First-principles data

Within r2SCAN, a C dangling bond (backed by three Si, a C adatom over a second-layer C) near the interface of nitrided SiO2 on the polar faces of 4H-SiC (0.5 Å into the amorphous SiO2 from interface 1, the Si face, (0001), of 4H-SiC against nitrided SiO2, total charge +1, reaction: C-H + H on an anion → bare C + H2) (remark: one path at one site in one model; the bonds that change differ from those named; an end point may not be fully relaxed; the same calculation in HSE06 missed its lab check) is found to have an energy of the final state relative to the neutral dangling bond alone, H2 in the gas and a hole at the valence edge of 4H-SiC of -2.10 eV.